DFT results

model of the nitrided Si(110)–SiO₂ interface, N atom (bonded to 3 Si at 1.72 to 1.75 Å; 0.0 Å from the defect's centre; 0.2 Å into the Si from the interface) at an N dangling bond (backed by two Si) (charge 0; spin moment 1 μB; 0.2 Å into the Si from the interface) in a stack by HSE06 ΔSCF (remark: atoms' shifts narrowly missed their lab check; one small model of the interface; the mean of any spin-split line; the defect has rebonded away from its first site) => N 1s chemical shift relative to the same atom in the absence of the defect 0.08 eV
bare Ru(0001), N atom (in C2H6N; bonded to 2 C, and to 2 Ru of the surface) of the adsorbed product of the step Ti(NMe2)4 → Ti(NMe2)3* + NMe2*, coverage 0.99 per nm² by PBEsol ΔSCF on r²SCAN+rVV10 geometries (remark: not checked against measurements; the product may have lower forms) => N 1s binding energy shift with respect to N bound to 2 C and one Ti in gas-phase TDMAT (work function of the adsorbate-free surface added) 0.83 eV
m-hafnia, pair made of a vacant O site and O-site N, charge +1, on the O site with 3 Hf at 2.04 to 2.14 Å and the O site with 4 Hf at 2.14 to 2.25 Å, atom: N with 4 Hf at 2.07 to 2.29 Å and 1 O at 2.64 Å, part of the defect by r²SCAN ΔSCF (remark: such values missed their lab check) => N 1s binding energy minus that of nitrogen substituting for oxygen in charge state -1 0.95 eV, N 1s BE shift due to initial-state effects, relative to the N-on-O defect at q = -1 1.01 eV, final-state screening term in ΔEB(N 1s) relative to N_O(q = -1) -0.06 eV
Si₃N₄ on the polar planes of Al₀.₂₅Ga₀.₇₅N, N atom (bonded to 3 Si at 1.74 to 1.78 Å; 2.4 Å from the defect's centre; 5.7 Å into the amorphous Si3N4 from the interface at the metal face (0001) of Al0.25Ga0.75N) at interstitial H (charge -1; 4.9 Å into the amorphous Si3N4 from the interface at the metal face (0001) of Al0.25Ga0.75N) in a stack by PBEsol ΔSCF on HSE06 geometries (remark: atoms' shifts narrowly missed their lab check; one small model of the interface; includes this model's interface dipole) => N 1s binding energy minus its average over interior sites of the Al₀.₂₅Ga₀.₇₅N without the defect -0.79 eV, N 1s ΔBE (initial-state part, ref. mean BE inside Al₀.₂₅Ga₀.₇₅N without the defect) -1.34 eV, final-state contribution to the N 1s binding-energy shift relative to the mean line inside defect-free Al₀.₂₅Ga₀.₇₅N 0.55 eV
pristine p(2×2)-reconstructed Si(100) with buckled dimers, N atom (bonded to 2 C and Zr, and to Si of the surface; one of 2 alike) of intact adsorbed ZrCp(NMe2)3, surface concentration Γ = 0.85 nm⁻² by r²SCAN ΔSCF on r²SCAN+rVV10 geometries (remark: not checked against measurements; partly dissociated, with a bond stretched by over 18%) => N 1s core-level shift relative to N bonded to 2 C and Zr in gas-phase ZrCp(NMe2)3 1.47 eV, initial-state part of the N 1s shift (relative to N bonded to 2 C and Zr in gaseous ZrCp(NMe2)3) 3.10 eV, final-state (screening) part of the N 1s shift (relative to N bonded to 2 C and Zr in gaseous ZrCp(NMe2)3) -1.63 eV
wurtzite gallium(III) nitride [P6₃mc], pair made of N-site P and N-site P, charge 0, atom: N with 4 Ga at 1.92 to 1.95 Å, 3.3 Å from the defect by PBEsol ΔSCF on r²SCAN geometries (remark: such values missed their lab check) => binding-energy shift of the N 1s photoemission peak from its position in the defect-free material -0.09 eV
adsorbate-free W (110) facet, N atom (in C5H16NSi2; bonded to H and 2 Si, and to W of the surface) of reacted SiMe3(NHSiMe3) (split into C5H16NSi2 (on W) and CH3 (on W)), surface concentration Γ = 0.88 nm⁻² by r²SCAN ΔSCF on r²SCAN+rVV10 geometries (remark: not checked against measurements; other products may be lower) => core-level N 1s binding-energy shift (relative to N bonded to H and 2 Si in gaseous SiMe3(NHSiMe3), after adding the adsorbate-free surface's work function) 0.06 eV, initial-state part of the N 1s shift (relative to N bonded to H and 2 Si in gaseous SiMe3(NHSiMe3), after adding the adsorbate-free surface's work function) 2.61 eV, final-state (screening) part of the N 1s shift (relative to N bonded to H and 2 Si in gaseous SiMe3(NHSiMe3), after adding the adsorbate-free surface's work function) -2.55 eV
Si2N2O [Cmc21], B on Si's site next to a vacancy of O, charge -1, atom: N with 1 B at 1.50 Å and 2 Si at 1.73 Å, 1.5 Å from the defect by r²SCAN ΔSCF (remark: such values missed their lab check) => binding-energy shift of the N 1s photoemission peak from its position in the defect-free material -0.60 eV, initial-state component of the nitrogen 1s XPS chemical shift, referenced to the defect-free host -0.50 eV, final-state term of the N 1s CLS (referenced to the defect-free bulk) -0.10 eV
non-crystalline Si₃N₄ functionalized with NH₂ at 4.3 groups/nm² and NH at 4.3 groups/nm², N atom (in C6H18HfN3; bonded to 2 C and Hf, and to Si of the surface) of the adsorbed product of the step N-H* + Hf(NMe2)4 → N-Hf(NMe2)3* + HNMe2, surface concentration Γ = 0.86 nm⁻² by r²SCAN ΔSCF on r²SCAN+rVV10 geometries (remark: not checked against measurements; one small patch, and a learned potential made the glass; the surface is metastable, as it has a lower form; the product may have lower forms) => N 1s ΔBE (ref.: N bound to 2 C and 1 Hf in gaseous Hf[N(CH3)2]4) -0.37 eV, initial-state N 1s binding energy shift (vs. N bound to 2 C and Hf in gaseous TDMAH) 0.64 eV, electronic relaxation contribution to the nitrogen 1s core-electron binding energy shift relative to N bound to 2 C and Hf in gas-phase Hf[N(CH3)2]4 -1.01 eV
4H-silicon carbide, pair made of C-site N and C-site Cl, 4H polytype, charge 0, on the C site with 4 Si at 1.88 to 1.90 Å, atom: N with 3 Si at 1.74 to 1.78 Å, part of the defect by r²SCAN ΔSCF (remark: such values missed their lab check) => N 1s binding energy minus that of nitrogen substituting for carbon in charge state +1 -2.02 eV, N 1s BE shift due to initial-state effects, relative to the N-on-C defect at q = +1 -2.02 eV, final-state screening term in ΔEB(N 1s) relative to N_C(q = +1) 0.00 eV
α-cristobalite SiO₂(101) with 4.9 Q³ silanols/nm², N atom (in C10H24N3W; bonded to C and W; one of 2 alike) of the adsorbed product of the step O-H* + W(NtBu)2(NMe2)2 → O-W(NtBu)2(NMe2)* + HNMe2, surface concentration Γ = 0.61 nm⁻² by PBEsol ΔSCF on r²SCAN+rVV10 geometries (remark: not checked against measurements; the product may have lower forms) => core-level N 1s binding-energy shift (relative to N bonded to C and W in gaseous W(NtBu)2(NMe2)2) 0.54 eV
(110) surface of molybdenum with a 2×1 superstructure of oxygen in threefold hollows at half-monolayer coverage, N atom (bonded to H, C and N; donating an H bond to O) of intact adsorbed 1,2,4-triazole, surface concentration Γ = 0.89 nm⁻² by r²SCAN ΔSCF on r²SCAN+rVV10 geometries (remark: not checked against measurements) => core-level N 1s binding-energy shift (relative to N bonded to H, C and N in gaseous triazole, after adding the adsorbate-free surface's work function) -1.38 eV, initial-state part of the N 1s shift (relative to N bonded to H, C and N in gaseous triazole, after adding the adsorbate-free surface's work function) 1.29 eV, final-state (screening) part of the N 1s shift (relative to N bonded to H, C and N in gaseous triazole, after adding the adsorbate-free surface's work function) -2.67 eV
Si₃N₄ on the polar planes of GaN, N atom (bonded to 2 Si at 1.75 to 1.78 Å and 1 Ga at 1.98 Å; 2.7 Å from the defect's centre; 1.3 Å into the amorphous Si3N4 from the interface at the Ga face (0001) of GaN) at an N vacancy (charge -1; 1.5 Å into the amorphous Si3N4 from the interface at the Ga face (0001) of GaN) in a stack by PBEsol ΔSCF on HSE06 geometries (remark: atoms' shifts narrowly missed their lab check; one small model of the interface; a bond of the stack has broken) => N 1s chemical shift relative to the same atom in the absence of the defect -2.05 eV, N 1s ΔBE, initial-state part (with defect minus without, same atom) -1.67 eV, core-hole screening contribution to the N 1s shift with respect to the same atom in the absence of the defect -0.38 eV
wurtzite AlN [P63mc], S on N's site next to a vacancy of Al, charge -2, atom: N with 3 Al at 1.78 to 1.80 Å, 2.1 Å from the defect by PBEsol ΔSCF on r²SCAN geometries (remark: such values missed their lab check) => binding-energy shift of the N 1s photoemission peak from its position in the defect-free material -2.54 eV
bare a-InGaZnO₄, N atom (bonded to H and 2 C, and to Zn of the surface; donating an H bond to O) of intact adsorbed HNMe2, surface concentration Γ = 0.86 nm⁻² by HSE06 ΔSCF on r²SCAN+rVV10 geometries (remark: not checked against measurements; one small patch, and a learned potential made the glass) => core-level N 1s binding-energy shift (relative to N bonded to H and 2 C in gaseous HNMe2) 1.35 eV
amorphous HfO2 between TiN(001) electrodes with 5.2 more O per nm², N atom (bonded to 6 Ti at 2.08 to 2.16 Å; 3.0 Å from the defect's centre; 2.2 Å into the electrode from the electrode's outer plane) at an N vacancy (4.3 Å into the electrode from the electrode's outer plane) in a stack by PBEsol ΔSCF on r²SCAN geometries (remark: atoms' shifts narrowly missed their lab check; one small model of the interface; the stack has a lower, rebuilt form; includes a wider rearrangement of the stack) => N 1s chemical shift relative to the same atom in the absence of the defect 0.41 eV, N 1s ΔBE, initial-state part (with defect minus without, same atom) 0.33 eV, core-hole screening contribution to the N 1s shift with respect to the same atom in the absence of the defect 0.08 eV
zinc-blende ZnS(110), with one H2S for each top Zn, a third of them split into SH and H, N atom (in C6H18HfN3; bonded to 2 C and Hf; one of 3 alike) of the adsorbed product of the step S-H* + Hf(NMe2)4 → S-Hf(NMe2)3* + HNMe2, surface concentration Γ = 0.82 nm⁻² by HSE06 ΔSCF on r²SCAN+rVV10 geometries (remark: not checked against measurements; the surface is metastable, as it has a lower form; the product may have lower forms) => N 1s ΔBE (ref.: N bound to 2 C and 1 Hf in gaseous Hf[N(CH3)2]4) -0.70 eV
bare NiAl(110), N atom (bonded to 2 C and Hf, and to Al of the surface; one of 2 alike) of intact adsorbed Hf(NMe2)4, coverage 1.08 per nm² by RPBE ΔSCF on r²SCAN+rVV10 geometries (remark: not checked against measurements) => N 1s CLS (reference: N bonded to 2 C and Hf in gaseous Hf(NMe2)4, adsorbate-free surface WF added) -0.09 eV
clean (110)-oriented RuAl surface, N atom (bonded to 3 C and Al) of intact adsorbed AlH3(NMe3), surface concentration Γ = 1.00 nm⁻² by RPBE ΔSCF on r²SCAN+rVV10 geometries (remark: not checked against measurements; partly dissociated, with a bond stretched by over 18%; the hole is probably overscreened in this small cell) => core-level N 1s binding-energy shift (relative to N bonded to 3 C and Al in gaseous AlH3(NMe3), after adding the adsorbate-free surface's work function) -0.86 eV
bare C54-TiSi2(001), N atom (bonded to C and N, and to Ti of the surface) of intact adsorbed benzotriazole, coverage 0.64 per nm² by r²SCAN ΔSCF on r²SCAN+rVV10 geometries (remark: not checked against measurements; the thin slab distorts; the surface is metastable, as it has a lower form) => core-level N 1s binding-energy shift (relative to N bonded to N and C in gaseous benzotriazole, after adding the adsorbate-free surface's work function) -2.39 eV, initial-state part of the N 1s shift (relative to N bonded to N and C in gaseous benzotriazole, after adding the adsorbate-free surface's work function) 0.86 eV, final-state (screening) part of the N 1s shift (relative to N bonded to N and C in gaseous benzotriazole, after adding the adsorbate-free surface's work function) -3.25 eV
bare Ir(111), N atom (in N2; bonded to N, and to Ir of the surface) of reacted N2O (split into N2 (on Ir) and O (on Ir)), coverage 0.98 per nm² by RPBE ΔSCF on r²SCAN+rVV10 geometries (remark: not checked against measurements; other products may be lower) => core-level N 1s binding-energy shift (relative to N bonded to N and O in gaseous N2O, after adding the adsorbate-free surface's work function) -6.41 eV
SiO₂ on the polar planes of Al₀.₂₅Ga₀.₇₅N, N atom (bonded to 1 H at 1.02 Å and 3 Ga at 1.93 Å; 0.9 Å into the Al0.25Ga0.75N from the interface at the N face (000-1) of Al0.25Ga0.75N) in a stack by r²SCAN ΔSCF on HSE06 geometries (remark: atoms' shifts narrowly missed their lab check; one small model of the interface) => N 1s core-electron binding energy shift (ΔCEBE), with the Al₀.₂₅Ga₀.₇₅N interior average set to zero 0.79 eV
Al₀.₂₅Ga₀.₇₅N(0001) with an overlayer of Al₂O₃, N atom (bonded to 3 Ga at 1.97 to 2.02 Å and 1 Al at 2.04 Å; 2.6 Å from the defect's centre; 0.7 Å into the Al0.25Ga0.75N from the interface at the N face (000-1) of Al0.25Ga0.75N) at an O vacancy (charge +2; 1.1 Å into the amorphous Al2O3 from the interface at the N face (000-1) of Al0.25Ga0.75N) in a stack by r²SCAN ΔSCF on HSE06 geometries (remark: atoms' shifts narrowly missed their lab check; one small model of the interface; the glass has partly ordered; includes a wider rearrangement of the stack; not converged with the cell's size) => N 1s chemical shift relative to the same atom in the absence of the defect 0.81 eV
adsorbate-free Rh (111) facet, N atom (bonded to 3 H, and to Rh of the surface) of intact adsorbed NH3, surface concentration Γ = 1.01 nm⁻² by RPBE ΔSCF on r²SCAN+rVV10 geometries (remark: not checked against measurements) => N 1s CLS relative to N coordinated to 3 H in an isolated NH₃ molecule, with the pre-adsorption surface work function added -0.54 eV